Calculated properties

Calculations on tetragonal AgAl8 (I4/mmm, #139) with DFT (r2SCAN) yield a lattice constant a of 8.526 Å, a lattice parameter c of 3.994 Å, a density of 3.704 g/cc, a mean nearest-neighbor separation of 2.828 Å and a minimum interatomic distance of 2.827 Å.
Calculations on a neutral Al-on-Ag antisite (Al(Ag)) (site 1 of 2) in rhombohedral Ag4Al3 (R3, #146) (28-atom supercell) with DFT (r2SCAN) yield an average outward displacement of the defect's nearest neighbors of -0.016 Å and a largest displacement magnitude among host-lattice atoms of 0.056 Å.
Calculations on a sheet of Ge2PtS2Te2 (C2/m) (1 layer) with HSE06+D3 yield a valence band maximum below the vacuum level of 6.23 eV.
Calculations on tetragonal CHf3N4Zr2 (I4mm, #107) with PET-OMat-S (machine-learned potential) yield a V/N of 12.0 A^3/atom.